Simulation summary

CsThS3 [C2/m, #12] by r²SCAN+rVV10 shifted to the HSE06 gap -> calculated excess of the optical onset over the energy gap 0.64 eV, direct absorption onset at α = 10 μm⁻¹ 4.11 eV, direct contribution to the absorption coefficient at 589 nm 0.00 per μm, ideal solar cell efficiency for a 0.5 μm thick absorber with direct absorption only 2.0 %
Ag2AlBO4 [I-4, #82] by r²SCAN -> G-modulus 46.4 GPa, Young's modulus E 127 GPa, Poisson's coefficient ν 0.37, density 6.07 g/cm³, bulk modulus under hydrostatic loading 158 GPa, universal elastic anisotropy (A_U) 0.42
Cr3FeIr12 [P4/mmm, #123] by r²SCAN -> density of states at the Fermi level 0.81 per eV per atom
CdPa4O10 [I4/m, #87] by r²SCAN -> μ_0M 0.12 T, P(E_F) 99 %
Mg12Pd5Ga2 [C2/m, #12] by r²SCAN -> n(Pd 4d) per atom summed over filled states 9.6, band center ε_4d − E_F of occupied Pd states -3.20 eV, n(Ga 4s) per atom summed over filled states 1.6, band center ε_4s − E_F of occupied Ga states -6.47 eV, n(Ga 4p) per atom summed over filled states 3.5, band center ε_4p − E_F of occupied Ga states -2.59 eV
Sc2TiGa9 [P4/mmm, #123] by r²SCAN -> ε_1 at 633 nm -0.18, ε″(633 nm) 37
RuPdPt14 [P4/mmm, #123], 99Ru Mössbauer spectrum by r²SCAN -> Ru isomer shift relative to Ru metal -0.37 mm/s, eQV_zz(Ru) 0.06 mm/s, principal EFG component V_zz at the Ru site 0.79 ×10²¹ V/m², quadrupole asymmetry parameter for ruthenium 0.00
titanium monosulfide [Pnma, #62] by r²SCAN -> density of states at the Fermi level 0.44 per eV per atom
Mg2Ni2RhO6 [C2/m, #12] by r²SCAN+U -> fractional change in magnetic moment per fractional change in volume 0.12, bulk modulus under hydrostatic loading 153 GPa
Ce4PaS10 [I4/m, #87] by r²SCAN -> volume per atom 24 Å3/atom
stringhamite (CaCuSiO4·H2O) by r²SCAN -> stiffness matrix element C11 146 GPa, stiffness matrix element C12 59.4 GPa, stiffness matrix element C13 56.7 GPa, stiffness matrix element C22 151 GPa, stiffness matrix element C23 69.8 GPa, stiffness matrix element C33 193 GPa
CaRuGa [P4/nmm] by r²SCAN -> Drude plasma frequency 3.61 eV, square root of the mean-square Fermi velocity 4.54 ×10⁵ m/s, figure of merit ρ_0λ 17.7 ×10⁻¹⁶ Ω m², minimum unscreened plasma frequency 2.75 eV, maximum plasma energy ħω_p 3.97 eV, electrical resistivity times electron mean free path (ρ·λ) for transport along the best axis 14.7 ×10⁻¹⁶ Ω m²
CBTSe [I222, #23] by r²SCAN+rVV10 -> energy spacing of the two uppermost valence bands 1.21 eV
TiTaRh [C2/m, #12] by r²SCAN -> CIELAB lightness L* 79, a* -1, b* value 0.00, C* (CIELAB color) 1
NbCuAl [I4mm, #107] by r²SCAN -> wavelength at the reflectance minimum 530 nm, reflectance at the dip 46 %
RbTiSn2Cl8 [P-1, #2] by r²SCAN+U+rVV10 -> volume per atom 28 Å3/atom
Pr6Si4S17 [P-1] by r²SCAN shifted to the HSE06 gap -> refractive index at 589 nm in a direction 37° from the a axis 2.46, refractive index at 589 nm for light polarized at 42° to b 2.50, n (λ = 589 nm, E at 28° to c) 2.53
monoclinic sodium hexafluoroscandate by r²SCAN shifted to the HSE06 gap -> direct absorption onset at α = 1 μm⁻¹ 9.33 eV, calculated excess of the optical onset over the energy gap 0.00 eV, direct absorption onset at α = 10 μm⁻¹ 9.38 eV, direct contribution to the absorption coefficient at 589 nm 0.00 per μm, ideal solar cell efficiency for a 0.5 μm thick absorber with direct absorption only 0.0 %
tristrontium tungstate [P2_1/c, #14] by r²SCAN -> mean Bader charge on strontium atoms 1.62 e, mean Bader charge on tungsten atoms 3.15 e, mean Bader charge on oxygen atoms -1.33 e
Ba2LaTi3O9 [Cmmm, #65] by r²SCAN+U -> n(Ba 5p) per atom summed over filled states 5.9, band center ε_5p − E_F of occupied Ba states -13.26 eV, n(La 5d) per atom summed over filled states 1.1, band center ε_5d − E_F of occupied La states -5.64 eV, n(La 4f) per atom summed over filled states 0.2, band center ε_4f − E_F of occupied La states -4.54 eV
Ba4ZnTiTa2O12 [P4/mmm] by r²SCAN -> convex hull distance ΔE_hull 18 meV per atom, cohesive energy 6.38 eV per atom, density 7.51 g/cm³, energy of formation including the spin-orbit interaction -3.164 eV per atom
InRh3O6 [Cmmm, #65] by r²SCAN -> mean Bader charge on indium atoms 1.91 e, mean Bader charge on rhodium atoms 1.37 e, mean Bader charge on oxygen atoms -1.00 e
Ru2WAl [P4/mmm, #123] by r²SCAN -> density of states at the Fermi level with spin-orbit coupling 0.53 per eV per atom, cohesive energy with SOC 6.25 eV per atom
CuMn2(PO4)3 [P-1, #2] by r²SCAN+U -> volume per atom 12 Å3/atom
nickel bismuthide [Cmcm, #63] by r²SCAN -> unscreened free-electron (Drude) plasma energy 5.73 eV, lowest bare plasma energy over all polarisations 5.25 eV, ħω of the lowest plasmon 15.87 eV, plasmonic quality factor −ε_1/ε_2 at 633 nm 0.52, α_s (opaque sample) 34 %, fraction of daylight transmitted by a 10-nm-thick film 23 %
Ta4InAlC2 [P-6m2] by r²SCAN -> average QTAIM atomic volume of Ta 14.8 Å^3, average QTAIM atomic volume of In 21.3 Å^3, average QTAIM atomic volume of Al 16.7 Å^3, average QTAIM atomic volume of C 10.9 Å^3
SrFe3Si2 [P6_3/mmc, #194] by r²SCAN -> stiffness matrix element C11 204 GPa, stiffness matrix element C12 83.0 GPa, stiffness matrix element C13 28.6 GPa, stiffness matrix element C33 157 GPa, stiffness matrix element C44 51.5 GPa
Pd12PtSn3 [P4/mmm] by r²SCAN -> Drude plasma frequency 2.46 eV, square root of the mean-square Fermi velocity 2.97 ×10⁵ m/s, figure of merit ρ_0λ 28.5 ×10⁻¹⁶ Ω m², minimum unscreened plasma frequency 2.04 eV, maximum plasma energy ħω_p 2.64 eV, electrical resistivity times electron mean free path (ρ·λ) for transport along the best axis 25.3 ×10⁻¹⁶ Ω m²
LiZnBO3 [P-1] by r²SCAN -> stiffness matrix element C24 34.4 GPa, stiffness matrix element C25 -2.9 GPa, stiffness matrix element C26 -6.5 GPa, stiffness matrix element C34 51.4 GPa, stiffness matrix element C35 4.8 GPa, stiffness matrix element C36 -7.1 GPa
Ca3Pd3In [Cmcm] by r²SCAN -> imaginary part of the interband dielectric function at 3 eV 6.1, imaginary part of the interband dielectric function at 5 eV 4.2
WCo10B3 [Fm-3m, #225] by r²SCAN -> total spin moment M_spin with spin–orbit coupling (SOC) 10.91 μB per formula unit
CaAg3Ga2 [P6/mmm, #191] by r²SCAN -> optical reflectivity R at 450 nm 69 %, optical reflectivity R at 550 nm 66 %, optical reflectivity R at 633 nm 65 %, optical reflectivity R at 650 nm 65 %